gaseous gallium triiodide (GaI3), I atom (bonded to Ga; one of 3 alike), in the isolated-molecule limit; r2SCAN+rVV10; r(I-Ga) 2.46 Å